We ran optB88-vdW//rev-vdW-DF2 on adsorbed Al(CH3)F on Al/Ir-terminated IrAl(110) (remark: the same calculation in rev-vdW-DF2 missed its lab check) and found that its formation energy (against Al(s), CH4(g), HF(g) and H2(g)) is -2.98 eV.
We ran r2SCAN+rVV10 on one He atom in amorphous organosilicate dielectric (SiCOH) averaging 0.33 methyl groups per silicon atom (simulated as Si30C10O55H30) (closest guest–host pair He···H at 2.14 Å, in one cell's bottleneck centred 1.97 Å from the nearest atom of the glass without the guest) (remark: not checked against measurements; the glass is a bond-switching model; what the saddle joins is unconfirmed; the top is approximate, as no saddle converged) and found that its barrier to permeation (highest point of the easiest path through the glass, relative to the free gas) is 0.11 eV, its barrier to diffusion (highest point of the easiest path through the glass, relative to the lowest site) is 0.15 eV and its zero-point correction to the barrier to permeation is 0.03 eV.
When the aqueous half-reaction [RuF(OH)(H2O)4]²⁺ + H⁺ + e⁻ ⇌ [RuF(H2O)5]²⁺ is calculated with ωB97M-V/SMD//B3LYP-D4 with no outer waters (remark: this method missed its lab check; the method's mean absolute error on like measurements is 0.49 V), the standard reduction potential vs SHE is 1.60 V.
When an O atom (bonded to 2 Ga and 1 Zn; to 1 In, 2 Ga and 1 Zn without the defect; 3.74 Å from the defect) at an O vacancy (charge +2; the missing O was bonded to 2 In and 1 Ga; nearest metals In at 2.1 Å, In at 2.2 Å, Ga at 2.2 Å, In at 3.2 Å and In at 3.9 Å) in amorphous 4:1:1 indium-gallium-zinc oxide is calculated with LAK on r2SCAN geometries (remark: such values missed their lab check; a learned potential made the glass), the quadrupole coupling C_Q of ¹⁷O is 4.26 MHz.
We ran scalar-relativistic r2SCAN on a neutral Mg atom interacting with a neutral Ti atom in vacuum (lowest-energy electronic solution found, classical scattering integral over the repulsive part of the pair potential, Ti impact on Mg at rest, energy as E_lab) (remark: not checked against measurements) and found that its nuclear stopping cross section (at 297 eV) is 410 eV Å², its nuclear stopping cross section (at 891 eV) is 648 eV Å², its nuclear stopping cross section (at 2969 eV) is 962 eV Å² and its nuclear stopping cross section (at 8908 eV) is 1280 eV Å².
We ran r2SCAN ΔSCF on r2SCAN+rVV10 geometries on a Hf atom (in Cl3Hf; bonded to 3 Cl, and to 3 O of the surface) of the adsorbed product of the step O-H* + HfCl4 → O-HfCl3* + HCl on hydroxyl-terminated MgO(111) with 13.1 bridging OH groups per square nanometer (1.09 nm⁻² coverage) (remark: not checked against measurements; the product may have lower forms; less sure for a transition metal in a compound) and found that its core-level Hf 4f7/2 binding-energy shift (relative to Hf bonded to 4 Cl in gaseous HfCl4) is -4.84 eV, its initial-state part of the Hf 4f7/2 shift (relative to Hf bonded to 4 Cl in gaseous HfCl4) is -3.98 eV and its final-state (screening) part of the Hf 4f7/2 shift (relative to Hf bonded to 4 Cl in gaseous HfCl4) is -0.86 eV.
We ran optB88-vdW//rev-vdW-DF2 on the HCOOH/Ir(211) adsorption system (remark: the same calculation in rev-vdW-DF2 missed its lab check) and found that its adsorption energy (negative if bound) is -1.12 eV and its formation energy (against H2O(g), CH4(g) and H2(g)) is 0.78 eV.
When the gas-phase reaction GaMe2F → GaMeF + Me is calculated with a collision-limit estimate on r2SCAN-D4//PBE0-D3(BJ) (remark: not checked against measurements), the log10 of an upper bound on the high-pressure rate constant in s⁻¹ (200 °C) is -13.8, the log10 of an upper bound on the high-pressure rate constant in s⁻¹ (300 °C) is -8.2 and the log10 of an upper bound on the high-pressure rate constant in s⁻¹ (400 °C) is -4.3.
We ran r2SCAN on r2SCAN+rVV10 geometries on C_N substitutional defect at the 180° DW on (21-30) in wz-AlN (IDB* with kinks 2.5 u.c. apart, migration step = shift of the existing kinks, q = -1, A_wall = 82 Å² per defect) (remark: not checked against measurements; uncorrected for its images' field, which can attract the wall) and found that its barrier for the wall to step through the defect (easier direction) is 0.885 eV, its barrier for the wall to step through the defect (harder direction) is 0.885 eV, its highest overall climb for the wall to pass the defect (easier direction) is 1.102 eV and its highest overall climb for the wall to pass the defect (harder direction) is 1.116 eV.
We ran HISS on a near-interface V_As at the cation-terminated In0.5Ga0.5As(001)/Al2O3 interface (site bound to 2 Ga and 2 In in In0.5Ga0.5As, 7.9 Å from interface 2, where its lower cation-terminated (001) face meets Al2O3) (remark: one site in one model; shallow levels aren't counted) and found that its stable charge across the gap of In0.5Ga0.5As is 1 e.
We ran r2SCAN+rVV10 on C2H6/(2×2)-O/Ru(0001) with a quarter monolayer of hcp-site O (non-dissociative adsorption, θ = 0.99 nm⁻²) and found that its net Bader charge on the adsorbate is 0.04 e and its work function change on adsorption is -0.46 eV.
We ran LAK on r2SCAN geometries on an H atom (neighbours Ga at 1.61 Å (which has 4 O), Ga at 1.79 Å (4 O); nearest O at 2.26 and 2.41 Å) at interstitial H (charge -1; as H on metal; nearest metals Ga at 1.6 Å, Ga at 1.8 Å, Ga at 2.6 Å, Zn at 2.7 Å and Zn at 3.4 Å) in low-density amorphous InGaZnO4 (5.24 g/cm³) (remark: such values missed their lab check, which had only other elements; a learned potential made the glass; usually not the lowest form at this charge) and found that its quadrupole coupling C_Q of ²H is 0.064 MHz and its field-gradient asymmetry η is 0.63.
When the aqueous GeH(GeH3)2-SiH3 + F⁻ reaction (Ge–Si cleavage, SiGe cluster model) (direct reaction in 1 M etchant without forming an adduct, 3 extra explicit solvent waters) is calculated with LC-ωPBE-D3(BJ)/SMD//B3LYP-D4 (remark: this method missed its lab check; no saddle was found, so a constrained structure stands in for it), the Gibbs energy of the first transition state relative to the separated reactants (Ge-F forms and Ge-Si breaks, 25 °C) is 191.4 kJ/mol and the Gibbs energy of the second transition state relative to the separated reactants (Ge-O forms, 25 °C) is 192.6 kJ/mol.
When breakdown of (CH3)2NNH2 already adsorbed on copper (111) into N(CH3)2* and NH2* is calculated with rev-vdW-DF2 (remark: not checked against measurements), the reaction energy (each species adsorbed separately) is -0.48 eV.
We ran DFT (LDA) on Mg-substituted polar orthorhombic Hf0.5Zr0.5O2 with Mg on 3.12% of cation sites, having compensating vacancies on 1.56% and uncompensated vacancies on 3.12% of its O sites (fully relaxed (zero stress), one Zr16Hf15MgO61 SQS realization, single ferroelectric domain, Voigt axes 1 ∥ long lattice vector and 3 ∥ P counted from fluorite) (remark: not checked against measurements) and found that its piezoelectric constant d33 is -3.6 pm/V, its piezoelectric constant d31 is 0.5 pm/V, its piezoelectric constant d32 is -2.0 pm/V, its piezoelectric constant d15 is 0.5 pm/V, its piezoelectric constant d24 is 12.0 pm/V and its piezoelectric constant d33,f of a clamped film (along c) is -4.17 pm/V.
When the reaction O-H* + Ru(dmbd)(CO)3 → O-Ru(CO)3(dmbd·H)* (Ru(dmbd)(CO)3 = tricarbonyl(2,3-dimethylbutadiene)ruthenium) on SiOCH model surface of methylated a-SiO2 (2.8 Si-CH3/nm², 1.4 OH/nm²) (1.45 nm² supercell) is calculated with rev-vdW-DF2//r2SCAN+rVV10 (remark: r2SCAN+rVV10 missed its lab check on barriers; a lower path may exist; one patch of a glass that a learned potential made; the slab may have a lower form), the activation barrier (from the adsorbed state) is 1.19 eV and the transition-state energy (relative to the separated reactants) is 0.60 eV.